{"formula": "CrVO4-type indium vanadate", "xc": "DFT (r2SCAN)", "magnetic moment [μ_B/atom]": 0.00}
{"formula": "tetragonal Ru1 Sc1 Sn2", "sg": "I4/mmm", "xc": "DFT (r2SCAN)", "magnetic moment [μ_B/atom]": 0.00}
{"formula": "triclinic Ga2 O5 Pd1", "sg": "P-1", "xc": "DFT (r2SCAN)", "magnetic moment [μ_B/atom]": 0.00}
{"formula": "hexagonal Pd3 S6 Sc2", "sg": "P6₃/mmc", "xc": "rev-vdW-DF2", "magnetic moment [μ_B/atom]": 0.00}
{"formula": "Tl2Mn(SO4)2·6H2O", "sg": "P21/c", "xc": "r2SCAN+U+rVV10", "remark": "the magnetic order is undecided", "magnetic moment [μ_B/atom]": 0.16}
{"formula": "Cu2TaO3", "sg": "P1", "xc": "DFT (r2SCAN)", "magnetic moment [μ_B/atom]": 0.00}
{"formula": "BaNiInO4", "sg": "P21", "xc": "r2SCAN+U", "magnetic moment [μ_B/atom]": 0.00}
{"formula": "rhombohedral Mg3 N14 Na3 Nb1 Zr7", "sg": "R3", "xc": "DFT (PBEsol)", "magnetic moment [μ_B/atom]": 0.00}
{"formula": "Ni2InAlO5", "sg": "C2/m", "xc": "r2SCAN+U", "magnetic moment [μ_B/atom]": 0.00}
{"formula": "rhombohedral C2 Fe1 O6 Rb1", "sg": "R-3", "xc": "r2SCAN+U", "magnetic moment [μ_B/atom]": 0.00}
{"formula": "Hf2GeO6", "sg": "Pbcn", "xc": "DFT (r2SCAN)", "magnetic moment [μ_B/atom]": 0.00}
{"formula": "Rb2Bi3Sc2TiOs3O18", "sg": "P3", "xc": "hybrid DFT (HSE06)", "magnetic moment [μ_B/atom]": 0.00}
{"formula": "monoclinic iron monoaluminide (FeAl)", "sg": "P2₁/m", "xc": "DFT (r2SCAN)", "magnetic moment [μ_B/atom]": 0.00}
{"formula": "tetragonal Co5 P2 Si1", "sg": "P4/nmm", "xc": "r2SCAN+rVV10", "remark": "the magnetic order is undecided", "magnetic moment [μ_B/atom]": 0.01}
{"formula": "triclinic C1 N8 Zr7", "sg": "P-1", "xc": "DFT (r2SCAN)", "magnetic moment [μ_B/atom]": 0.00}
{"formula": "monoclinic O2 Sb1 Ti1", "sg": "Pm", "xc": "r2SCAN+U+rVV10", "magnetic moment [μ_B/atom]": 0.00}